Simulation summary

1. ScAl2Si (I-4m2): OFR2 density of states within about 0.2 eV of the Fermi level 0.342 states/eV per atom, mean Fermi velocity 6.386 10⁵ m/s
2. In5N2PSbAs (Cm): rev-vdW-DF2 volume 24 Å³ per atom
3. CaCd2Zn2Te5 (R3m), -0.75% axial strain in the [0001] direction: RS-DDH calculated smallest direct gap 1.630 eV
4. SrLaPSe (R3m), under biaxial strain of -0.8% in the (0001) plane: vdW-DF2 energy relative to the unstrained cell 1.275 meV/atom, mean in-plane stress, positive in tension -0.818 GPa